| Formula | System | Theory | Remark | Result |
|---|---|---|---|---|
| the hcp Ti(0001) / C54 TiSi2(001) junction | listed from the bottom up, matched at 19:7 surface cells, strained by up to 0.9%, each crystal's close-packed rows turned from the last one's by 11°, with a the shortest axis and c the longest | LDA + Landauer transport | the same calculation in r2SCAN missed its lab check on sharp joins of pure metals; an idealized interface; may not be converged; its magnetic state is unsure | specific resistance 3.43 fΩ m²; mean electron reflection probability (incident from the lower Ti) 72.9 %; mean electron reflection probability (incident from the upper TiSi2) 62.6 %; Landauer conductance per area 0.1972 ×10¹⁵ S/m² |
| Σ27 (115)[1-10] symmetric tilt grain boundary in fcc Ir | - | r2SCAN + Landauer transport | this method missed its lab check | specific resistance 0.602 fΩ m²; mean electron reflection probability 55.2 %; Landauer conductance per area 0.9169 ×10¹⁵ S/m² |
| heterophase boundary joining fcc Rh(111) to C49-structured ZrSi2(001) | from bottom to top, interface supercell of 17:4 surface cells, strain no more than 2.2%, close-packed rows 11° off those of the crystal before | LAK + Landauer transport | the same calculation in r2SCAN missed its lab check on sharp joins of pure metals; an idealized interface; may not be converged | specific resistance 3.49 fΩ m²; mean electron reflection probability (incident from the lower Rh) 91.1 %; mean electron reflection probability (incident from the upper ZrSi2) 46.1 %; Landauer conductance per area 0.1966 ×10¹⁵ S/m² |
| the CsCl-type NiAl(110) / 4 atomic planes of bcc Ta(110) / CsCl-type NiAl(110) junction | listed from the bottom up, matched at 4:6:4 surface cells, each crystal's close-packed rows turned from the last one's by 16° then 16° | LAK + Landauer transport | the same calculation in r2SCAN missed its lab check on sharp joins of pure metals; an idealized interface | specific resistance 2.12 fΩ m²; mean electron reflection probability 68.5 %; Landauer conductance per area 0.3235 ×10¹⁵ S/m² |
| Σ33 (225)[1-10] symmetric tilt grain boundary in CsCl-type RuAl | - | LAK + Landauer transport | the same calculation in r2SCAN missed its lab check on pure metals' clean boundaries; a lower structure may exist | specific resistance 2.10 fΩ m²; mean electron reflection probability 73.8 %; Landauer conductance per area 0.3510 ×10¹⁵ S/m² |
| bcc W(110)/C (12.3 atoms/nm²)/bcc W(110) interface | bottom layer named first, in-plane close-packed directions parallel | LAK + Landauer transport | the same calculation in r2SCAN missed its lab check on sharp joins of pure metals; an idealized interface | specific resistance 1.41 fΩ m²; mean electron reflection probability 49.6 %; Landauer conductance per area 0.3510 ×10¹⁵ S/m² |
| Σ3 (110) twist grain boundary in bcc Ta | - | PBEsol + Landauer transport | the same calculation in r2SCAN missed its lab check | specific resistance 0.497 fΩ m²; mean electron reflection probability 46.6 %; Landauer conductance per area 0.9383 ×10¹⁵ S/m² |
| the Σ67 (972)[-111] symmetric tilt grain boundary in bcc Mo | - | PBEsol + Landauer transport | the same calculation in r2SCAN missed its lab check | specific resistance 0.731 fΩ m²; mean electron reflection probability 47.2 %; Landauer conductance per area 0.6452 ×10¹⁵ S/m² |
| the Σ25 (430)[001] symmetric tilt grain boundary in fcc Cu | - | LAK + Landauer transport | the same calculation in r2SCAN missed its lab check | specific resistance 0.0810 fΩ m²; mean electron reflection probability 8.62 %; Landauer conductance per area 1.065 ×10¹⁵ S/m² |
| the Σ13 (431)[-111] symmetric tilt grain boundary in bcc V | - | LAK + Landauer transport | the same calculation in r2SCAN missed its lab check | specific resistance 0.574 fΩ m²; mean electron reflection probability 53.8 %; Landauer conductance per area 0.9384 ×10¹⁵ S/m² |
| (118)[1-10] symmetric tilt grain boundary in C11b MoSi2 | - | LAK + Landauer transport | the same calculation in r2SCAN missed its lab check on pure metals' clean boundaries; sensitive to the cell, as the crystal has few channels | specific resistance 10.9 fΩ m²; mean electron reflection probability 56.0 %; Landauer conductance per area 0.05113 ×10¹⁵ S/m² |
| the fcc Au(111) / bcc W(110) junction | listed from the bottom up, matched at 14:15 surface cells, strained by up to 1.3%, close-packed rows parallel | r2SCAN + Landauer transport | this method missed its lab check; an idealized interface | specific resistance 3.02 fΩ m²; mean electron reflection probability (incident from the lower Au) 72.2 %; mean electron reflection probability (incident from the upper W) 71.0 %; Landauer conductance per area 0.2368 ×10¹⁵ S/m² |
| Σ59 (553)[1-10] symmetric tilt grain boundary in rock-salt TaC | - | LAK + Landauer transport | the same calculation in r2SCAN missed its lab check on pure metals' clean boundaries | specific resistance 1.26 fΩ m²; mean electron reflection probability 58.9 %; Landauer conductance per area 0.4658 ×10¹⁵ S/m² |
| the asymmetric 50.1° grain boundary (2 -3 0)/(-2 8 -7) (Σ39) in CsCl-type IrAl | - | PBEsol + Landauer transport | the same calculation in r2SCAN missed its lab check on pure metals' clean boundaries; may not be converged | specific resistance 8.11 fΩ m²; mean electron reflection probability (incident from the (2 -3 0) grain) 72.3 %; mean electron reflection probability (incident from the (-2 8 -7) grain) 72.5 %; Landauer conductance per area 0.08927 ×10¹⁵ S/m² |
| the bcc Mo(110) / 7.1 F atoms per nm² / bcc W(110) junction | listed from the bottom up, strained by up to 0.3%, close-packed rows parallel | PBEsol + SOC + Landauer transport | the same calculation in r2SCAN missed its lab check on sharp joins of pure metals; an idealized interface | specific resistance 1.29 fΩ m²; mean electron reflection probability (incident from the lower Mo) 64.2 %; mean electron reflection probability (incident from the upper W) 44.2 %; Landauer conductance per area 0.4198 ×10¹⁵ S/m² |
| C11b MoSi2(110) / about 5 Å of melt-quenched TaN / C11b MoSi2(110) junction | mean of 3 small samples, listed from the bottom up, close-packed rows parallel | r2SCAN + Landauer transport | this method missed its lab check on sharp joins of pure metals; a learned potential made the glass; sensitive to the cell, as the crystal has few channels | specific resistance 18.4 fΩ m² |